Computed values

Task: estimate the r²SCAN result for CsCl-type AgLi (Pm-3m).
Answer: nearest neighbours (Li–Ag) 2.72 Å

Q: What does r²SCAN+U give for CeNaRb2Cl6 (Fm-3m)?
A: The energy of formation is -2.39 eV/atom.

Task: estimate the r²SCAN result for Rh4Ag3CaO12 (Im-3).
Answer: mean spins with what they induce (Rh) 0.22 μB

Q: What does HSE give for CaAgLiBr4 (Imma)?
A: The calculated least direct gap is 4.30 eV and the calculated band gap with spin-orbit coupling is 4.24 eV.

Task: estimate the r²SCAN result for LaCeH2S2 (P-6m2).
Answer: energy above hull 1 meV/atom, cohesive energy 4.89 eV/atom and density 5.37 g/cm³

Q: What does r²SCAN give for Mg8CoAg2 (Immm)?
A: The mean Bader charge (Mg) is 1.35 e, the mean Bader charge (Co) is -4.15 e and the mean Bader charge (Ag) is -3.33 e.

Task: estimate the r²SCAN result for AgLaC (C2/m).
Answer: plasma frequency 3.10 eV, rms Fermi velocity 4.22 ×10⁵ m/s, resistivity times mean free path 23.5 ×10⁻¹⁶ Ω m², lowest plasma frequency 2.37 eV, highest plasma frequency 3.69 eV and resistivity times mean free path along best axis 16.5 ×10⁻¹⁶ Ω m²

Task: estimate the r²SCAN+rVV10 result for TbNdBr5 (P21/m).
Answer: energy of formation -2.09 eV/atom

Q: What does r²SCAN give for V2CSe (P63/mmc)?
A: The states at the Fermi level per eV per atom of its element (V 3d) is 1.15, the states at the Fermi level per eV per atom of its element (C 2p) is 0.071 and the states at the Fermi level per eV per atom of its element (Se 4p) is 0.14.

Task: estimate the r²SCAN result for MoLaN3 (R3c).
Answer: quadrupole coupling size (Mo) 3.60 MHz, highest NQR line (Mo) 1.08 MHz, field gradient Vzz (N) -1.46 ×10²¹ V/m², field gradient's asymmetry (N) 0.84, quadrupole coupling size (N) 0.723 MHz and highest NQR line (N) 0.695 MHz

Task: estimate the r²SCAN+rVV10 result for Fr2Hg3Ge2S8 (P-1).
Answer: field gradient Vzz (Fr) -9.21 ×10²¹ V/m², field gradient's asymmetry (Fr) 0.89, field gradient Vzz (Ge) 2.31 ×10²¹ V/m², field gradient's asymmetry (Ge) 0.70, quadrupole coupling size (Ge) 11.0 MHz and highest NQR line (Ge) 1.75 MHz

Q: What does r²SCAN+U give for MoLiCsF6 (C2)?
A: The distance to the next valence band of its spin is 0.00 eV and the distance to the valence top of the other spin is 2.82 eV.

Q: What does r²SCAN give for GaIn3Nb12 (Pmmm)?
A: The reflectance (450 nm) is 56 %, the reflectance (550 nm) is 57 %, the reflectance (633 nm) is 61 % and the reflectance (650 nm) is 61 %.

Task: estimate the r²SCAN+rVV10 result for C19H15ClN4O (Cc).
Answer: electron density of states mass 3.9 m_e, effective density of conduction states at 300 K 1.9e+20 per cm³, distance to the next conduction band 0.01 eV, hole mass 12 m_e, hole density of states mass 7.5 m_e and effective density of valence states at 300 K 5.1e+20 per cm³

Task: estimate the r²SCAN result for Cu6CaGe2 (P4/mmm).
Answer: field gradient Vzz (Ca) -0.14 ×10²¹ V/m², field gradient's asymmetry (Ca) 0.00, quadrupole coupling size (Ca) 0.135 MHz, highest NQR line (Ca) 0.029 MHz, field gradient Vzz (Ge) 7.37 ×10²¹ V/m² and field gradient's asymmetry (Ge) 0.00

Q: What does r²SCAN give for GaBeFeV (F-43m)?
A: The states at the Fermi level is 0.098 per eV per atom.

Q: What does r²SCAN give for Co4MoTa (P-3m1)?
A: The site moments (Ta) is 0.13 μB and the site moments (Mo) is 0.33 μB.

Q: What does r²SCAN+rVV10 give for ScAgCsCl6 (C2)?
A: The nearest neighbours (Sc–Cl) is 2.41 Å, the nearest neighbours (Ag–Cl) is 2.46 Å and the nearest neighbours (Cs–Cl) is 3.41 Å.

Q: What does HSE give for Tl2HgNpI6 (R3)?
A: The calculated least direct gap is 1.63 eV.

Task: estimate the r²SCAN result for SnIn2Mg2 (C2/c).
Answer: colour CIELAB (L*) 90, colour CIELAB (a*) 2, colour CIELAB (b*) 4 and colour CIELAB (C*) 4

Q: What does HSE give for Pb3P2S8 (P213)?
A: The calculated least direct gap is 3.03 eV, the calculated band gap with spin-orbit coupling is 2.55 eV and the calculated least direct gap with spin-orbit coupling is 2.59 eV.
When it is measured, the smallest direct gap is 2.6 eV (cubic) and the band gap is 2.4 eV (cubic, indirect).

Q: What does r²SCAN give for FeHfSi2 (Immm)?
A: The electrons per atom (filled shells, Hf 5d) is 3.4, the band centre from the Fermi level (filled shells, Hf 5d) is -3.15 eV, the electrons per atom (filled shells, Fe 3d) is 7.0, the band centre from the Fermi level (filled shells, Fe 3d) is -2.52 eV, the electrons per atom (filled shells, Si 3p) is 2.9 and the band centre from the Fermi level (filled shells, Si 3p) is -4.27 eV.

Task: estimate the HSE result for AuBaTe2 (I-42d).
Answer: calculated band gap 0.00 eV

Q: What does r²SCAN+rVV10 give for K2SeI2Br4 (I4/m)?
A: The mean electron mass is 0.54 m_e.